gallium nitride (GaN), substitutional Fe impurity at the Ga site next to a Be interstitial defect; r2SCAN; binding energy (positive if they attract) (Fe_Ga(0) + Be_i(+2) → Fe_Ga–Be_i(+2)): 0.20 eV; binding energy (positive if they attract) (Fe_Ga(-1) + Be_i(+2) → Fe_Ga–Be_i(+1)): 1.83 eV
α-germanium telluride, Co interstitial defect, at the defect's most favorable μ limit; r2SCAN+rVV10 with HSE06 band edges; formation energy with Fermi level in mid gap: 1.82 eV
Bi6HfO16P2 (C2, no. 5), H interstitial defect; DD-RSH-CAM; transition level above valence band (+1/-1): 4.46 eV; transition level below conduction band (+1/-1): 0.51 eV
As2CaZn2 (P-3m1, no. 164), missing As atom, at the defect's most favorable μ limit; r2SCAN with HSE06 band edges; formation energy with Fermi level at valence band top (charge +2): 2.20 eV; formation energy with Fermi level at valence band top (charge +1): 1.53 eV; formation energy with Fermi level at valence band top (charge 0): 2.31 eV; formation energy with Fermi level at valence band top (charge -1): 3.26 eV